Computed values

We ran DFT-PBEsol on InGa2AlP4 [P-4m2] and found that its volume is 21.4 Å³ per atom.
When Zr2NbAg [P4/mmm] is calculated with DFT-PBEsol, the elastic constant C13 is 99.67 GPa, the elastic constant C33 is 136.0 GPa, the elastic constant C44 is 60.43 GPa, the Drude plasma energy (mean over directions) is 4.664 eV, the Drude plasma energy (in the basal plane) is 4.774 eV and the Drude plasma energy (along c) is 4.436 eV.
We ran DFT-HSE06 on YZrCu2 [#225] and found that its density of states within about 0.2 eV of the Fermi level is 0.678 states/eV per atom, its spin polarisation near the Fermi level is 24.38 % and its largest spin moment on one atom is 0.683 μB.
We ran SG4 on Au3Zn2Al [Cmmm] and found that its calculated band gap is 0.00 eV.
When Hg2Be4S3Se3 [#156] is calculated with DFT-r2SCAN (remark: without LO-TO splitting), the highest zone-center phonon is 645 cm⁻¹.
When Ta2RhNiCu2Al2 [#115] (on the lattice of Hf2RhNiCu2Al2) is calculated with DFT-HSE06, the density of states within about 0.2 eV of the Fermi level is 0.239 states/eV per atom.
We ran DFT-r2SCAN on Mg2ZnTe3 [#164] and found that its formation energy is -0.70 eV per atom.
When Mn3Si [#221] is calculated with r2SCAN+rVV10, the magnetic moment is 1.80 μB per atom.
When La6As3P [#8] (+1.5% uniaxial strain along [100]) is calculated with rev-vdW-DF2, the density of states within about 0.2 eV of the Fermi level is 0.792 states/eV per atom, the energy relative to the unstrained cell is 1.094 meV/atom and the uniaxial stress, positive in tension is 0.676 GPa.
We ran PBEsol0 on AlBN2 [#156] (at 2 GPa) and found that its calculated smallest direct gap is 7.368 eV.
When orthorhombic GeS (+1.6% uniaxial strain along [001], other dimensions held) is calculated with r2SCAN+rVV10, the lowest optical phonon at the zone centre (negative if imaginary) is 42.67 cm⁻¹.
When B3As2Sb [#119] (+2% biaxial strain in the (001) plane) is calculated with WC, the calculated smallest direct gap is 0.583 eV.